DFT results

At the transition-state theory on HSE06-D3(BJ)//r2SCAN+rVV10 level, the etch step (*O)2SiF2 + HBr(g) → (*O)SiBrF2 + *OH (HBr breaking the Si-O back bond) on α-quartz SiO2(0001) with 9.7 geminal silanols per nm² (1.44 nm² cell) (remark: r2SCAN+rVV10 missed its lab check on barriers) shows a log10 of the elementary-step rate per free surface site in s⁻¹ from the gas at p = 1 Torr and T = 25 °C of -21.5, a log10 of the elementary-step rate per free surface site in s⁻¹ from the gas at p = 1 Torr and T = 250 °C of -11.6, a log10 of the elementary-step rate per free surface site in s⁻¹ from the gas at p = 1 Torr and T = 600 °C of -6.2, a log₁₀ of the surface reaction rate constant k (s⁻¹) from the adsorbed state at 25 °C of -19.6, a log₁₀ of the surface reaction rate constant k (s⁻¹) from the adsorbed state at 250 °C of -6.2 and a log₁₀ of the surface reaction rate constant k (s⁻¹) from the adsorbed state at 600 °C of 0.9.

At the scalar-relativistic r2SCAN level, an isolated system of one neutral lanthanum atom and one neutral osmium atom (lowest electronic state found, spin-unrestricted) shows a spin-squared expectation value ⟨S²⟩ at 1.5 Å of 0.75, a spin-squared expectation value ⟨S²⟩ at 1.6 Å of 0.76, a spin-squared expectation value ⟨S²⟩ at 1.8 Å of 0.76 and a spin-squared expectation value ⟨S²⟩ at 2 Å of 0.76.

At the DFT-r2SCAN level, N migration by the interstitial mechanism in RhSi (Pnma) (at the highest saddle for diffusion along [010], N next to 2 Si) shows a q_Bader(N) of -1.96 e and a nitrogen atomic volume V from Bader partitioning of 10.9 Å^3.

According to DFT-HSE06, Cd-doped wurtzite ZnS with Cd on 25% of cation sites (stress-free, one quasi-random Zn36Cd12S48 cell) (remark: not checked against measurements) has an electromechanical coupling coefficient k_t² of 0.5 %.